Within PBEsol, Ag_Au× in cubic AgAuYCa (F-43m) (32-atom cell, μ_i = μ_i(pure element)) is found to have an energy of formation of 0.99 eV. Within HSE06, Cd_As in tetragonal Cu3AsSe4 (I-42m) (on 1 of 4 sublattice sites) (remark: doubtful: it includes the strain energy of another functional's geometry) is found to have a substitution energy E_sub of 0.45 eV. Within PET-OMAD-S (machine-learned potential), monoclinic Nb2Te3 (C2/m) is found to have an E_form of -0.46 eV/atom. Within HSE06, Hf4Bi7Sb (I-42m) is found to have an energy relative to the composition-weighted average of HfSb2 and HfBi2 in their P4/nmm forms of -2.997 meV atom⁻¹. Mo_Ni× in tetragonal Au2NiMo (P4mm) (32-atom host supercell) was studied in r2SCAN (remark: doubtful: the cells may differ in a second way, such as a distortion that only some of them made, so their differences needn't come from the stated change), where its density of states N(E) averaged over approximately E_F ± 0.4 eV equals 0.613 states/eV per atom. Within PBEsol, Ti_Se in monoclinic TeSeO4 (Cc) (on 1 of 4 sublattice sites) is found to have a substitution energy E_sub of -6.45 eV. the (11-20) trigonal TiZr3As4 surface (P3m1) (d_slab = 5.6 Å) was studied in HSE06, where its density of states N(E) averaged over approximately E_F ± 0.2 eV equals 0.349 states/eV per atom. rhombohedral Rb4CsI5 (R-3m) was studied in PBEsol, where its frequency of the lowest Γ-point optical mode (negative values denote imaginary frequencies) equals 23.15 cm⁻¹. Al_Sn in orthorhombic SnTiS4 (Pnc2) (on 1 of 4 sublattice sites) was studied in LDA, where its density of states N(E) averaged over approximately E_F ± 0.4 eV equals 0.382 states/eV per atom. Within r2SCAN, cubic NbPbO3 (Pm-3m) is found to have a cell length a of 4.058 angstrom. Within HSE12, monoclinic Sc6As3PS2 (C2/m) is found to have a density of states N(E) averaged over approximately E_F ± 0.4 eV of 0.230 states/eV per atom. A (001) film of AuAg4 (about 10 Å thick ({100} on the underlying cubic axes), with Pd for the outermost Ag) was studied in HSE12+SOC, where its workfunction equals 5.04 eV. Sb6Se2Te7 (Cm) was studied in r²SCAN+D3(BJ), where its volume equals 31.5 A^3/atom. SrHOI (P63mc) was studied in PBEsol, where its volume equals 21.9 A^3/atom. Within PET-OMAD-S (machine-learned potential), rhombohedral Pt2Nb3Ta3 (R32) is found to have a stiffness matrix element C44 of 107.1 GPa, a ν_H of 0.320, a v_L (polycrystal) of 4.688 km s⁻¹, an aggregate shear-wave velocity V_S of 2.412 km s⁻¹ and a Debye temperature Θ_D from the average sound velocity of 313.4 K. A neutral Ga vacancy (next to 4 Ga, 2 Hf and 6 Ti) in HfTi5Ga6 (Immm) (36-atom cell, from the pure elements) was studied in BEEF-vdW (remark: doubtful: it includes the strain energy of another functional's geometry), where its energy of formation equals 2.16 eV. tetragonal Sn2Rh (I4/mcm) was studied in r²SCAN+SOC, where its density of states N(E) averaged over approximately E_F ± 0.2 eV equals 0.375 states/eV per atom. the (110) monoclinic TiHfGe4 surface (C2/m) (d_slab = 5.9 Å) was studied in PET-OMat-S (machine-learned potential), where its E_surf equals 0.99 J/m². Cl_Se (site 2 of 4) in hexagonal MoWTa2Se8 (P-6m2) (on 1 of 32 sublattice sites) was studied in r²SCAN+D3(BJ), where its density of states N(E) averaged over approximately E_F ± 0.4 eV equals 0.377 states/eV per atom. Within PBEsol+DMFT, Al_As in hexagonal Mn3Ti3SiAs2 (P-62m) (on 1 of 6 sublattice sites) is found to have a largest lasting magnetic moment of any d shell in the paramagnetic regime of 1.725 μB and a largest instantaneous d-shell moment m_inst of 2.574 μB. Within LDA, V_O× (next to 3 Sc and 1 Zn) in cubic ZnCdSc4O8 (F-43m) (28-atom cell, μ_i = μ_i(pure element)) (remark: doubtful: it includes the strain energy of another functional's geometry) is found to have an energy of formation of 6.16 eV. the (001) orthorhombic CdPb2Te3 surface (Immm) (d_slab = 19.9 Å) was studied in r2SCAN, where its electron affinity equals 4.18 eV. Within PBEsol, Sr_i× in tetragonal CrSrF4 (I4/mcm) (24-atom host supercell) is found to have a net spin magnetic moment per cell of 18 μB. Within r²SCAN+SOC, Zr_Y in cubic Sc7Y (Fm-3m) (on 1 of 4 sublattice sites) is found to have a density of states N(E) averaged over approximately E_F ± 0.4 eV of 1.718 states/eV per atom. the (100) tetragonal InAg2BS4 surface (I-4) (d_slab = 11.1 Å) was studied in r²SCAN+D4, where its electron affinity equals 3.59 eV. orthorhombic Au5AgLa2Ca (Amm2) was studied in r2SCAN, where its volume equals 24.0 A^3/atom. In6Ga2TeSe7 (Cm) was studied in r²SCAN+D3(BJ), where its electron band mass equals 0.13 m_0. Within PBEsol, P_O (4-fold site) in monoclinic Al2K2O3F2 (C2/m) (on 1 of 12 sublattice sites) is found to have a net spin magnetic moment per cell of 1 μB and a largest local spin magnetic moment μ_spin of 0.418 μB. Within r2SCAN, the (10-11) rhombohedral AlGaFe3 surface (R-3m) (d_slab = 8.3 Å) (remark: doubtful) is found to have a workfunction of 4.35 eV. Within AM05, the (100) monoclinic Al5GaMn4 surface (C2/m) (d_slab = 17.7 Å) (remark: doubtful: it includes the strain energy of another functional's geometry) is found to have an E_surf of 2.22 J/m². Within HSE06, P_i× in orthorhombic Ta2O5 (tantalum pentoxide) (Cmmm) (28-atom host supercell) is found to have a theoretical largest eigenvalue gap in the neighborhood of the Fermi level of 2.103 eV and a theoretical electronic gap between occupied and empty levels of 0.000 eV. Experimentally, undoped Ta2O5 (phase not stated) has a band gap of 3.85 eV (crystalline). Within PBEsol, the (100) monoclinic HgLi2HF6 surface (C2/m) (d_slab = 11.2 Å) is found to have an electron affinity of 7.69 eV.